Compound, Method, Remark, Adatom energy at the step bottom relative to the terrace [eV]
a single Zr adatom at an A step (with a square microfacet) of Ni(111), RPBE, -, -0.971
"single silver adatom at the B-type step edge, with its triangular microfacet, on hafnium (0001)", r2SCAN+rVV10, the slab's magnetism may be an artefact, -0.335
Ag monomer at an A step (square microfacet) on Ti(0001), r2SCAN+rVV10, -, -0.553
"single manganese adatom at the B-type step edge, with its triangular microfacet, on silver (111)", r2SCAN+rVV10, -, -0.605
"single tungsten adatom at the B-type step edge, with its triangular microfacet, on ruthenium (0001)", r2SCAN+rVV10, "the adatom is metastable, as it's lower once it enters or rearranges the surface; the program warned about an electronic state; the slab's magnetism may be an artefact", -0.783
Ti monomer at an A step (square microfacet) on Pd(111), RPBE, "the adatom is metastable, as it's lower once it enters or rearranges the surface; the program warned about an electronic state; the slab's magnetism may be an artefact", -1.041
a single Fe adatom at an A step (with a square microfacet) of Ir(111), r2SCAN+rVV10, -, -1.214
"single tantalum adatom at the B-type step edge, with its triangular microfacet, on rhodium (111)", DFT-PBEsol, "the adatom is metastable, as it's lower once it enters or rearranges the surface", -1.010